Within HISS, Pd5Zn (space group C2/m) is found to have a calculated bandgap energy of 0.00 eV.